{"formula": "CoCl2(10-14) slab", "case": "ligand transfer Cl* + HCOOH → HCOO* + HCl, which hands HCOO to a top Co atom (originally bonded to 5 Cl), surface area of 1.49 nm² per cell", "xc": "r2SCAN+rVV10", "O-Co separation at the saddle point (bond formed in the reaction) [Å]": 2.04, "H-Cl separation at the saddle point (bond formed in the reaction) [Å]": 1.34, "hydrogen-oxygen distance in the transition-state geometry, for the bond that breaks [Å]": 1.63, "chlorine-cobalt distance in the transition-state geometry, for the bond that breaks [Å]": 3.03, "lower bound on the imaginary frequency of the transition state [cm-1]": 83}